Computed values

Crystal & Theory & Hirshfeld charge on the Ir in the first reactant [e] & Si-H distance (reacting bond in the second reactant) [Å] & Si-H Mayer bond order (reacting bond in the second reactant) & Hirshfeld charge on the Si in the second reactant [e] \\
\hline
the gas-phase oxidative addition Ir(EtCp)(CO) + SiH2Cl2 → IrH(SiHCl2)(EtCp)(CO) & ωB97X-D3(BJ) & 0.02 & 1.47 & 0.94 & 0.35 \\